First-principles data

* Ba3Sc2Bi4 (C2/m), at 300 K: r2SCAN+rVV10 frequency below which heat is carried (50%) 32 cm-1, frequency below which heat is carried (90%) 91 cm-1
* AgCuIn2S4 (I-4), at 300 K: r²SCAN frequency below which heat is carried (50%) 26 cm-1, frequency below which heat is carried (90%) 75 cm-1
* Ca2RhHfO6 (P21/c), at 300 K: r²SCAN frequency below which heat is carried (50%) 64 cm-1, frequency below which heat is carried (90%) 172 cm-1
* Mg2CdZnO4 (I-42m), at 300 K: r²SCAN frequency below which heat is carried (50%) 67 cm-1, frequency below which heat is carried (90%) 239 cm-1
* orthorhombic SnInAgS4 (No. 74), at T = 300 K: r²SCAN frequency below which heat is carried (50%) 29 cm-1, frequency below which heat is carried (90%) 113 cm-1
* monoclinic YBa2Se3 (No. 12), at T = 600 K: r2SCAN+rVV10 frequency below which heat is carried (50%) 46 cm-1, frequency below which heat is carried (90%) 88 cm-1
* orthorhombic AlY3O6 (No. 36), at T = 600 K: r²SCAN frequency below which heat is carried (50%) 71 cm-1, frequency below which heat is carried (90%) 257 cm-1
* orthorhombic Cd3SeS2 (No. 43), at T = 300 K: r2SCAN+rVV10 frequency below which heat is carried (50%) 28 cm-1, frequency below which heat is carried (90%) 66 cm-1
* pyrochlore dysprosium ruthenate, at T = 600 K: r²SCAN frequency below which heat is carried (50%) 50 cm-1, frequency below which heat is carried (90%) 239 cm-1
* Rb2TlBi (P21/m), at 300 K: r2SCAN+rVV10 frequency below which heat is carried (50%) 16 cm-1, frequency below which heat is carried (90%) 40 cm-1
* orthorhombic Pd4Ca3Ge4 (No. 71), at T = 300 K: r²SCAN frequency below which heat is carried (50%) 40 cm-1, frequency below which heat is carried (90%) 98 cm-1
* tetragonal BiLiF4 (No. 88), at T = 300 K: r²SCAN frequency below which heat is carried (50%) 34 cm-1, frequency below which heat is carried (90%) 191 cm-1
* CdBeTe2 (Cm), at 300 K: r2SCAN+rVV10 frequency below which heat is carried (50%) 29 cm-1, frequency below which heat is carried (90%) 85 cm-1
* triclinic RuGdO4 (No. 2), at T = 300 K: r²SCAN frequency below which heat is carried (50%) 56 cm-1, frequency below which heat is carried (90%) 195 cm-1
* rhombohedral PtBaF (No. 166), at T = 600 K: r²SCAN frequency below which heat is carried (50%) 46 cm-1, frequency below which heat is carried (90%) 93 cm-1
* monoclinic AuPS2 (No. 6), at T = 300 K: r2SCAN+rVV10 frequency below which heat is carried (50%) 77 cm-1, frequency below which heat is carried (90%) 205 cm-1
* triclinic Ni9CuO10 (No. 2), at T = 300 K: r2SCAN+U frequency below which heat is carried (50%) 93 cm-1, frequency below which heat is carried (90%) 220 cm-1
* Sr6YMn(BO3)6 (P-1), at 300 K: r2SCAN+U frequency below which heat is carried (50%) 55 cm-1, frequency below which heat is carried (90%) 150 cm-1
* perovskite RhSmO3, at T = 600 K: r²SCAN frequency below which heat is carried (50%) 72 cm-1, frequency below which heat is carried (90%) 236 cm-1
* Ga3PSe3 (Pmn21), at 600 K: r²SCAN frequency below which heat is carried (50%) 45 cm-1, frequency below which heat is carried (90%) 103 cm-1
* hexagonal gallium(II) telluride, at T = 300 K: r2SCAN+rVV10 frequency below which heat is carried (50%) 43 cm-1, frequency below which heat is carried (90%) 73 cm-1
* monoclinic Hf3Sr2O8 (No. 12), at T = 300 K: r²SCAN frequency below which heat is carried (50%) 48 cm-1, frequency below which heat is carried (90%) 136 cm-1
* rhombohedral molybdenum trifluoride (No. 167), at T = 300 K: r2SCAN+U frequency below which heat is carried (50%) 65 cm-1, frequency below which heat is carried (90%) 179 cm-1
* rhombohedral Lu4Ca3O9 (No. 146), at T = 300 K: r²SCAN frequency below which heat is carried (50%) 52 cm-1, frequency below which heat is carried (90%) 101 cm-1
* post-perovskite calcium tin oxide, at T = 300 K: r²SCAN frequency below which heat is carried (50%) 101 cm-1, frequency below which heat is carried (90%) 262 cm-1
* LiNb3O8 (Cm), at 300 K: r²SCAN frequency below which heat is carried (50%) 63 cm-1, frequency below which heat is carried (90%) 289 cm-1
* monoclinic RuMgLaSrO6 (No. 7), at T = 300 K: r²SCAN frequency below which heat is carried (50%) 52 cm-1, frequency below which heat is carried (90%) 179 cm-1
* CrTi2S6 (C2/m), at 300 K: r2SCAN+rVV10 frequency below which heat is carried (50%) 58 cm-1, frequency below which heat is carried (90%) 142 cm-1
* tetragonal MnCu2SiTe4 (No. 121), at T = 600 K: r2SCAN+rVV10 frequency below which heat is carried (50%) 30 cm-1, frequency below which heat is carried (90%) 74 cm-1
* marcasite-type osmium diantimonide, at T = 300 K: r²SCAN frequency below which heat is carried (50%) 79 cm-1, frequency below which heat is carried (90%) 158 cm-1
* tetragonal AlGaCoO4 (No. 91), at T = 600 K: r2SCAN+U frequency below which heat is carried (50%) 75 cm-1, frequency below which heat is carried (90%) 131 cm-1
* cubic FeLaBa2O6 (No. 225), at T = 300 K: r2SCAN+U frequency below which heat is carried (50%) 96 cm-1, frequency below which heat is carried (90%) 355 cm-1